Simulation summary

compound & space group & method & result \\
\hline
NaSbP$_{2}$S$_{6}$ & #14 & r²SCAN & elastic modulus c$_{46}$ -2.7 GPa \\
MgRh5Ga4 & P4/mmm & r²SCAN & incompressibility 187 GPa \\
Na$_{2}$HgOCl$_{2}$ & #63 & r²SCAN+rVV10 & electron mass parallel to the c-axis 0.58 m0; electron effective mass along b 0.73 m0; electron effective mass m$_{e}$* along the a direction 0.94 m0 \\
Ti$_{3}$TaNi$_{12}$ & #123 & r²SCAN & shortest Ti–Ni distance 2.51 angstrom; shortest Ni–Ni bond length 2.53 angstrom; shortest Ta–Ni distance 2.54 angstrom \\